dissociation of Co(CH2CHCH2)(CO)* into Co(CO)* and CH2CHCH2* on the Co/Si-terminated CoSi(100) surface precovered with 12.8 Si atoms per nm², 1.17 nm² cell; rev-vdW-DF2 (remark: the surface itself rearranges; the layer rearranges into a higher form than its reference, and a lower one may exist); Co-C distance in the transition state (breaking bond): 3.06 Å; magnitude of the transition state's imaginary frequency (rigid slab): 50 cm-1; net Bader charge on the adsorbate in the transition state: -1.12 e; zero-point correction to the forward barrier: -0.03 eV
CH3C(N)NH2* → CH3C(N)NH* + H* on Al/Co-terminated CoAl(110); harmonic transition-state theory on RPBE//rev-vdW-DF2; log10 of the forward rate constant in s⁻¹ (200 °C): 4.1; log10 of the forward rate constant in s⁻¹ (300 °C): 5.7; log10 of the forward rate constant in s⁻¹ (400 °C): 6.8; log10 of the backward rate constant in s⁻¹ (300 °C, per site at unit coverages): 2.2
a-Ta2O5 with an OH site density of 4.7 sites/nm², reaction [C2H3O2]* + Ru(tmm)(CO)3 → [C2H3O2]Ru(tmm)(CO)2* + CO (Ru(tmm)(CO)3 = tricarbonyl(trimethylenemethane)ruthenium) at a full inhibitor layer of acetic acid (bound by AcOH + OH* → C2H3O2* + H2O; 3.9 per nm²), 1.27 nm² cell; rev-vdW-DF2//r²SCAN+rVV10 (remark: not checked against measurements; one patch of a glass that a learned potential made; the slab has a lower form); reaction energy (from the separated reactants to the adsorbed products): 0.58 eV; reaction energy (from the separated reactants to the separated products): 0.83 eV
non-crystalline SiBCN with 8 atom % H (represented by Si28B24N54C8H10), reaction B-N + NH3 → B-NH2 + H-N of one molecule with one B-N bond, mean over 3 typical bonds; PBE0-D3(BJ) on r²SCAN+rVV10 geometries (remark: barely checked against measurements; the glass is a bond-switching model; this glass's gap and easiest reactions may be those of defects; probably about 0.2 eV too low, to judge by coupled cluster on molecules; at some sites the attacked bond doesn't fully break; at some sites it includes the molecule's move from another atom, where it may react more easily); activation barrier (from the molecule's lowest state beside the bond): 2.32 eV
5-layer stack of WSe2 in AbA BcB CbC AcA CaC stacking, sites lettered from the bottom, anions in capitals; LDA (remark: not checked against measurements); spacing between the facing atomic planes of layers 1 and 2 (from the bottom): 3.081 Å; spacing between the facing atomic planes of layers 2 and 3 (from the bottom): 3.071 Å; spacing between the facing atomic planes of layers 3 and 4 (from the bottom): 3.091 Å; spacing between the facing atomic planes of layers 4 and 5 (from the bottom): 3.066 Å
an extra Bi atom in amorphous SiO2, charge +1, mean over cells' lowest sites; r²SCAN (remark: this method missed its lab check; a learned potential made the glass); distance from Bi to its nearest atom: 2.49 Å
amorphous In-Zn oxide (In:Zn = 1:3), Zn atom (bonded to 4 O; 3.99 Å from the defect) at an O vacancy holding one H (charge -1; as H on metal; the missing O was bonded to 1 In and 3 Zn; nearest metals Zn at 1.5 Å, Zn at 2.0 Å, Zn at 2.1 Å, In at 2.1 Å and In at 3.5 Å); HSE06 on r²SCAN geometries (remark: such values missed their lab check; a learned potential made the glass; it may ionize in a larger cell; metals trap two of the electrons, and in HSE06 such forms are almost never as stable as charge +1; the sign means little, as η is near 1); quadrupole coupling C_Q of ⁶⁷Zn: -12.6 MHz
SiH4 adsorbate on (021)-oriented C49 TiSi2 terminated by its Si plane (lattice constants a < c < b); rev-vdW-DF2; zero-point energy change on adsorption: 0.04 eV; net Bader charge on the adsorbate: -0.07 e; work function change on adsorption (one adsorbate per 1.36 nm²): -0.21 eV; highest harmonic wavenumber of the adsorbate: 2192 cm-1
substitutional O at a lattice site 1.9 Å below the ferromagnetic Co(0001) surface, O relaxes off the site; rev-vdW-DF2 (remark: metastable, as the impurity lies over 1 eV lower away from the site); height of O above the clean surface's top atoms: -0.95 Å; displacement of O from the lattice site: 1.57 Å; distance from O to the nearest Co: 1.85 Å; Bader charge of O: -1.00 e; change in the slab's magnetic moment: -0.9 μB; largest displacement of a host atom: 0.22 Å
[TaOF4(OH)]²⁻ in aqueous solution, octahedral, singlet; ωB97M-V/SMD//B3LYP-D4 with 12 explicit outer waters; total intrinsic atomic orbital charge on the outer waters: -0.43 e
fcc Rh(100) with 7.8 F atoms per nm², deposited at random and annealed, mean of 2 samples, 116 Å² surface cell; PBEsol + Boltzmann transport (remark: the same calculation in r2SCAN missed its lab check); diffuseness 1 - p of electron scattering (share of drift momentum lost, 0 if specular): 0.848; added resistivity times thickness per surface of a thick film: 5.68 μΩ cm nm
elemental tantalum (Im-3m), interstitial fluorine atom; RPBE + defect scattering theory; residual resistivity in the dilute limit: 5.31 μΩ cm per at.%
a-In-Zn-O (cation ratio In:Zn = 1:5), O atom (bonded to 4 Zn; 3.96 Å from the defect) at an O vacancy holding one H (charge -1; as H on metal; the missing O was bonded to 4 Zn; nearest metals Zn at 1.8 Å, Zn at 1.9 Å, Zn at 2.2 Å, Zn at 2.8 Å and Zn at 3.4 Å); r²SCAN (remark: such values missed their lab check; a learned potential made the glass; it may ionize in a larger cell; metals trap two of the electrons, and in HSE06 such forms are almost never as stable as charge +1); quadrupole coupling C_Q of ¹⁷O: -2.07 MHz; field-gradient asymmetry η: 0.51
elemental silicon, chlorine on a lattice site, in its lowest form at each charge; HSE06 (remark: the spin is unsure); change in formation energy at a hydrostatic volume change of -1.5% (charge +1, Fermi level at the valence band top): 99 meV; change in formation energy at a hydrostatic volume change of +1.5% (charge +1, Fermi level at the valence band top): -102 meV; change in formation energy at -2% biaxial strain in the (001) plane in the most favourable orientation (charge +1, Fermi level at the valence band top): 87 meV; change in formation energy at +2% biaxial strain in the (001) plane in the most favourable orientation (charge +1, Fermi level at the valence band top): -96 meV; change in formation energy at -1% strain under uniaxial stress along [110] in the most favourable orientation (charge +1, Fermi level at the valence band top): 56 meV; change in formation energy at +1% strain under uniaxial stress along [110] in the most favourable orientation (charge +1, Fermi level at the valence band top): -20 meV
amorphous InGaZnO4, Zn atom (neighbours O at 1.91, 1.93, 1.97 and 2.09 Å; nearest metal Ga at 3.06 Å; 4.44 Å from the defect) at an O vacancy holding one H (charge 0; as H on metal; the missing O was bonded to 2 Ga and 1 Zn; nearest metals Ga at 1.9 Å, Zn at 2.5 Å, Ga at 2.9 Å, Ga at 3.0 Å and In at 3.6 Å); LAK on r²SCAN geometries (remark: not checked against measurements; a learned potential made the glass; the isotropic part lacks core polarization; this form is never the stable one in HSE06); isotropic ⁶⁷Zn hyperfine coupling: 10.7 MHz; principal ⁶⁷Zn hyperfine value (smallest in size): 10.0 MHz; principal ⁶⁷Zn hyperfine value (middle in size): 10.1 MHz; principal ⁶⁷Zn hyperfine value (largest in size): 11.9 MHz
Br-atom loss on electron ionization of gaseous ZrBr3 (products: ZrBr2⁺ + Br + 2 e⁻); PBE0-D3(BJ)//ωB97X-D3(BJ) (remark: not checked against measurements); thermochemical threshold energy at 0 K: 11.66 eV
a-In-Ga-O (cation ratio In:Ga = 3:1), O atom (bonded to 3 In; 2.85 Å from the defect) at an O vacancy holding two H (charge +2; as one H on metal and a hydroxyl; the missing O was bonded to 1 In and 2 Ga; nearest metals Ga at 1.7 Å, Ga at 2.2 Å, In at 2.4 Å, In at 3.2 Å and Ga at 3.4 Å); HSE06 on r²SCAN geometries (remark: such values missed their lab check; a learned potential made the glass; includes a lasting rearrangement of the glass); quadrupole coupling C_Q of ¹⁷O: 5.69 MHz
Pbcn-phase Hf0.5Zr0.5O2 with Ce substituting 6.25% of the cations, clamped to the polar phase's (001) plane at -2% biaxial strain, in its own lowest orientation, one quasi-random Hf15Zr15Ce2O64 cell; r²SCAN+rVV10 (remark: not checked against measurements); energy relative to the polar Pca21 film: 52.1 meV per formula unit
hybrid organosilica glass (SiCOH) with CH2 substituted for one in four bridging oxygens (simulation cell Si32C16O48H32), reaction Si-O + H2 → Si-H + H-O of one molecule with one Si-O bond, at one 1.63 Å bond picked for a low transition state, with the attacked Si bonded to 3 O and 1 C, and the leaving O to 2 Si at an angle of 127° to the bond; r²SCAN on r²SCAN+rVV10 geometries (remark: not checked against measurements; the glass is a bond-switching model); energy of the molecule beside the bond before it reacts (relative to the free gas and the empty glass): 0.02 eV
hydroxylated α-cristobalite SiO2(101) with 4.9 single silanols per nm², reaction La-O-H* + HfCl4 → La-O-HfCl3* + HCl (next cycle's ligand exchange; following O-H* + LaCp3 → O-La(C5H5)2* + CpH and then O-La(C5H5)2* + H2O → O-La(C5H5)(OH)* + CpH and then O-La(C5H5)(OH)* + H2O → O-La(OH)2* + CpH; the grafted La is bonded to two O and two OH of the surface), 1.63 nm² cell; HSE06-D3(BJ)//r²SCAN+rVV10 (remark: r2SCAN+rVV10 missed its lab check on barriers; a higher saddle may lie on the way; a lower path may exist; other bonds change too; the reference surface relaxed to a lower form); activation barrier (from the adsorbed state): 2.04 eV; transition-state energy (relative to the separated reactants): -0.65 eV; reverse barrier (from the adsorbed products): 0.01 eV; overall barrier (largest rise from any state to a later one, desorption included): 2.40 eV
clean (110) facet of Mo, reaction Mo(CO)6 → Mo(CO)5* + CO* at a full inhibitor layer of hexafluoroacetylacetone (enol) (bound by Hhfac → C5HO2F6* + ½ H2; 2.6 per nm²), 1.54 nm² cell; optB88-vdW//r²SCAN+rVV10 (remark: not checked against measurements; the inhibitors move aside, over an unknown barrier); reaction energy (from the separated reactants to the adsorbed products): 1.65 eV
Ta3AlC2 (P63/mmc); PBEsol; lattice constant a: 3.0752 Å; lattice constant c: 19.0997 Å; vs experiment: a = 3.09, c = 19.15 Å (MAX phase)
amorphous SiC:H dielectric whose H atomic fraction is 42% (represented by Si40C44H60), reaction Si-CH3 + NH3 → Si-NH2 + CH4 of one molecule with one Si-CH3 bond, at one 1.88 Å bond picked as typical, with the attacked Si bonded to 4 C, and the leaving C to 3 H and 1 Si at angles of 106°, 108° and 120° to the bond, at the transition state; r²SCAN+rVV10 (remark: the glass is a bond-switching model); Bader charge of the attacked Si: 2.76 e; Bader charge of the leaving C: -0.41 e; Bader charge of the molecule's N: -1.46 e; Bader charge of the transferred H: 0.50 e
Si atom inserted into amorphous Ta2N, relaxed from the largest voids, mean over sites; RPBE on r²SCAN geometries (remark: the same calculation in r2SCAN missed its lab check; a learned potential made the glass; the glass settled further at some sites; single hops understate the barrier to diffusion); barrier of the easiest single hop: 1.96 eV; solution energy at the easiest hop's saddle (against bulk Si): 1.60 eV